AlGa2PSe3 in Cm, #8
functional: HSE06
mean distance from the P site to its 4 nearest neighbours: 2.380 Å

β-Mg2P2O7 in C2/m
functional: PBEsol
mean distance from the P site to its 4 nearest neighbours: 1.543 Å

InGaAl6P8 in Cm
functional: HSE06
mean distance from the P site to its 4 nearest neighbours: 2.392 Å